Compound  Theory  Remark  E_th (thermochemical, 0 K) [eV]
gas-phase electron-impact dissociative ionization e + CoCl2(PH3) → CoCl(PH3)⁺ + Cl + 2e  CCSD(T)//ωB97X-D3(BJ)  not checked against measurements  11.10
the gas-phase dissociative electron attachment e⁻ + SbH2F → SbH2 + F⁻  B2GP-PLYP-D3(BJ)//ωB97X-D3(BJ)  not checked against measurements  0.94
the gas-phase ion-pair formation e⁻ + PF2Cl → PFCl⁺ + F⁻ + e⁻  B2GP-PLYP-D3(BJ)//ωB97X-D3(BJ)  not checked against measurements  10.57
gas-phase electron-impact dissociative ionization e + WF2Cl4 → WF2Cl3⁺ + Cl + 2e  ωB97M-V//ωB97X-D3(BJ)  not checked against measurements  11.00